We ran PBEsol on the point defect Rh_{Fe} in CuAl2-type iron digermanide (on 1 of 8 sublattice sites) and found that its DOS within ~0.4 eV of E_F is 0.546 states/eV per atom, its spin polarisation of the electronic states near the Fermi level is -27.50 %, its total magnetization of the cell is 7.136 μ_B and its largest atomic spin magnetic moment is 1.477 μ_B.